## a-InGaZnO₄ (cooling rate 270 K/ps), H atom (neighbours Ga at 1.76 Å (which has 5 O), In at 2.02 Å (5 O); nearest O at 2.46 and 2.56 Å) at an O vacancy with one H 3.6 Å away (charge -1; as H on metal; the missing O was bonded to 2 In and 1 Ga; the metals nearest to the vacant site are Zn at 1.5 Å, In at 1.9 Å, Zn at 2.1 Å, Zn at 2.6 Å and Ga at 3.0 Å)
HSE06 on r2SCAN geometries results
remark: such values missed their lab check, which had only other elements; a learned potential made the glass; metals trap two of the electrons, and in HSE06 such forms are almost never as stable as charge +1; includes a lasting rearrangement of the glass
C_Q(²H): 0.063 MHz
quadrupolar asymmetry parameter ηQ: 0.04

## In-Ga-Zn oxide (amorphous, 3:2:1 metal atomic ratio), H atom (neighbours Ga at 1.59 Å (which has 5 O); nearest O at 2.65 and 2.70 Å) at interstitial H (charge -1; as H on metal; nearest metals Ga at 1.6 Å, Ga at 2.9 Å, In at 3.0 Å, Zn at 3.5 Å and Ga at 3.5 Å)
r²SCAN results
remark: such values missed their lab check, which had only other elements; a learned potential made the glass; usually not the lowest form at this charge
C_Q(²H): 0.067 MHz
quadrupolar asymmetry parameter ηQ: 0.04

## amorphous Ga-Zn oxide (Ga:Zn = 1:1), H atom (of a hydroxyl; nearest O at 0.974 and 1.95 Å; its O has Zn at 2.06 Å (which has 5 O), Zn at 2.08 Å (4 O), Ga at 2.09 Å (5 O)) at interstitial H (charge -1; as a hydroxyl; nearest metals Zn at 2.5 Å, Ga at 2.6 Å, Ga at 2.6 Å, Zn at 2.7 Å and Zn at 2.9 Å)
HSE06 on r2SCAN geometries results
remark: such values missed their lab check, which had only other elements; a learned potential made the glass; metals trap two of the electrons
C_Q(²H): 0.268 MHz
quadrupolar asymmetry parameter ηQ: 0.06

## In-Ga-Zn oxide (amorphous, 1:2:1 metal atomic ratio), H atom (of a hydroxyl; nearest O at 0.969 and 1.94 Å; its O has Ga at 1.88 Å (which has 5 O), Ga at 1.98 Å (5 O)) at interstitial H (charge -1; as a hydroxyl; nearest metals Ga at 2.3 Å, Ga at 2.3 Å, Zn at 2.8 Å, Zn at 3.0 Å and In at 3.0 Å)
LAK on r2SCAN geometries results
remark: such values missed their lab check, which had only other elements; a learned potential made the glass; metals trap two of the electrons, and in HSE06 such forms are almost never as stable as charge +1; includes a lasting rearrangement of the glass
C_Q(²H): 0.280 MHz
quadrupolar asymmetry parameter ηQ: 0.08